Simulation summary

r²SCAN predicts that Ta on a BAs(001) substrate has an interfacial energy of 0.463 J/m2.
r²SCAN predicts that Zr₅Si₃ on a GaAs(001) substrate has an interfacial energy of 0.228 J/m2.
r²SCAN gives YSi on a ZnSe(001) substrate an interfacial energy of -1.14 J/m2.
r²SCAN gives Ba on a CdSe(0001) substrate an interfacial energy of -3.88 J/m2.
r²SCAN predicts that NiSi on an AlP(001) substrate has an interfacial energy of 1.46 J/m2.
r²SCAN predicts that ScAs on Ga2AsSb(001) has an interfacial energy of 1.11 J/m2.
r²SCAN gives PdSi on In2AsP(110) an interfacial energy of 0.639 J/m2.
r²SCAN gives Gd on an AlGaSb₂(001) substrate an interfacial energy of -2.37 J/m2.
r²SCAN gives Ho on an InGaP₂(001) substrate an interfacial energy of -3.76 J/m2.
r²SCAN gives Cr on an InGaP₂(001) substrate an interfacial energy of 1.06 J/m2.
r²SCAN predicts that Al on a Ge(111) substrate has an interfacial energy of 0.821 J/m2.
r²SCAN predicts that VSi₂ on an AlP(001) substrate has an interfacial energy of 1.84 J/m2.